DFT results

anisotropic Eliashberg theory in r²SCAN run on Pd6Cd2H (Fm-3m) finished: superconducting temperature by anisotropic Eliashberg theory in r2SCAN, with any correction for spin-orbit coupling = 0.0 K
r²SCAN0 run on monoclinic Sr₂Ge₃O₈ (#14) finished: calculated least direct gap = 6.11 eV, density = 4.42 g/cm³, energy above competing phases = 35 meV/atom
r²SCAN+rVV10 run on trigonal Bi₄InSe₇ (#164) finished: formation energy = -0.44 eV/atom
r²SCAN+U, with HSE06's ε∞ run on monoclinic Mg₄VO₅ (#12) finished: highest vibration at Γ, with the longitudinal shift = 708 cm⁻¹, largest principal refractive index = 1.88
r²SCAN, of the electrons alone, at long wavelengths run on cubic CaY₂O₄ (#227) finished: refractive index = 1.864, birefringence = 0.000
r²SCAN run on tetragonal CaZr₂Ir₂ (#139), (103) slab finished: surface energy = 1.48 J/m2
r²SCAN+rVV10 run on monoclinic K₃SnTe₃ (#14) finished: formation energy = -0.99 eV/atom
HSE06 run on orthorhombic ZnGaPS (#25) finished: volume = 20.4 Å³/atom
Boltzmann equation in r²SCAN, with Si's mass set to 72.6 run on chalcopyrite BeSiAs2 (I-42d), temperature: 300, mass of: Si, mass: 72.6 finished: share of the lattice thermal conductivity that is tunnelling between modes at 300 K by the Boltzmann equation in r2SCAN, with one element's mass changed = 0.29 %, share of the heat-carrying phonons' scattering that is by four-phonon collisions at 300 K by the Boltzmann equation in r2SCAN, with one element's mass changed = 5.7 %, free path beyond which half of the heat is carried at 300 K by the Boltzmann equation in r2SCAN, with one element's mass changed = 497.9 nm, lattice thermal conductivity along a at 300 K by the Boltzmann equation in r2SCAN, with one element's mass changed = 59.18 W/(m K), lattice thermal conductivity along b at 300 K by the Boltzmann equation in r2SCAN, with one element's mass changed = 59.18 W/(m K), lattice thermal conductivity along c at 300 K by the Boltzmann equation in r2SCAN, with one element's mass changed = 57.57 W/(m K)
Boltzmann equation in r²SCAN run on tetragonal KGdS₄ (#125) (remark: without scattering by spins) finished: ratio of the lattice thermal conductivity in r2SCAN at 300 K in the best direction to that in the worst = 2.71, lattice thermal conductivity in r2SCAN at 300 K in the worst direction = 1.61 W/(m K), mean lattice thermal conductivity at 300 K by the Boltzmann equation in r2SCAN = 3.44 W/(m K)
r²SCAN run on monoclinic gallium(I) tetrachloroaluminate (#14), (102) slab finished: surface energy = 0.06 J/m2
B3LYP, of the electrons alone, at long wavelengths run on tetragonal AgCd₂AlO₄ (#121) finished: birefringence = 0.035, refractive index = 1.980
r²SCAN run on tetragonal Y₄Si₃Se (#139) finished: density = 4.36 g/cm³, energy above competing phases = 185 meV/atom, cohesive energy = 5.16 eV/atom, states at Fermi level = 0.61 per eV per atom
HSE06 run on orthorhombic cobalt chromate (#63) finished: free path beyond which half of the heat is carried at 300 K by the Boltzmann equation in HSE06 = 21.4 nm, share of the heat-carrying phonons' scattering that is by four-phonon collisions at 300 K by the Boltzmann equation in HSE06 = 7.2 %
HSE06+D3 run on monoclinic AuSCl (#14) finished: calculated least direct gap = 2.25 eV, density = 6.11 g/cm³, energy above competing phases = 36 meV/atom
r²SCAN run on Ti6C2O (C2/m) finished: magnetic moment = 0.00 μB/atom